DFT results

ordered Sn0.75Ge0.25O2 (space group Pmmm), N-for-O substitution (site 4 of 4), substituted fraction x = 1/16; r²SCAN (remark: doubtful); largest spin moment on one atom 0.621 μB